- amorphous SiO2 with 4.1 F per nm², etch step (*O)2SiF2 + Cl2(g) → (*O)SiClF2 + *OCl (Cl2 breaking the Si-O back bond), at a site where one Si atom starts bonded to F at 1.56, F at 1.58, O at 1.60, O at 1.61 Å, 1.45 nm² cell: transition-state theory on ωB97M-V//r2SCAN+rVV10 with a CCSD(T) cluster correction (remark: r2SCAN+rVV10 missed its lab check on barriers; a lower path may exist; one patch of a glass that a learned potential made; one site of one small amorphous model; the surface is metastable, as it has a lower form) log10 of the rate of crossing the barrier in s⁻¹ (from the gas at 1 Torr, per free site, 25 °C) -51.4, log10 of the rate of crossing the barrier in s⁻¹ (from the gas at 1 Torr, per free site, 250 °C) -28.3, log10 of the rate of crossing the barrier in s⁻¹ (from the gas at 1 Torr, per free site, 600 °C) -15.8, log10 of the rate constant of crossing the barrier in s⁻¹ (from the adsorbed state, 25 °C) -47.2, log10 of the rate constant of crossing the barrier in s⁻¹ (from the adsorbed state, 250 °C) -21.7, log10 of the rate constant of crossing the barrier in s⁻¹ (from the adsorbed state, 600 °C) -8.2